Calculated properties

RPBE//rev-vdW-DF2 predicts that the reaction cyclo[C(CC)CHCH(O)CHCHCH]* + O* → cyclo[C(CC)CCH(O)CHCHCH]* + OH* on Mo(111) has an activation barrier with respect to the separately adsorbed reactants of 1.27 eV. r2SCAN+rVV10//rev-vdW-DF2 predicts that CH₃CH₂C(C)O* + O* -> CH₃CHC(C)O* + OH* on Ru (10-15) (remark: the same calculation in rev-vdW-DF2 missed its lab check) has an activation barrier with respect to the separately adsorbed reactants of 1.49 eV. RPBE//rev-vdW-DF2 predicts that the reaction Al(CH3)3Cl* + Rh(CO)2* → Al(CH3)2Cl* + Rh(CH3)(CO)2* on Rh(111) (remark: a pose with a barely broken bond is lower; the barrier may be too low, as DFT didn't follow the whole path; only an estimate, as no saddle converged) has an activation barrier with respect to the separately adsorbed reactants of 0.32 eV. r2SCAN+rVV10//rev-vdW-DF2 predicts that the reaction Ir(MeCp)(cod)* + O* → Ir(cod)* + cyclo[C(CH3)(O)CHCHCHCH]* on Ir(111) (cod: 1,5-cyclooctadiene) (remark: the same calculation in rev-vdW-DF2 missed its lab check; the path may rise further; only an estimate, as no saddle converged) has an activation barrier with respect to the separately adsorbed reactants of 0.44 eV.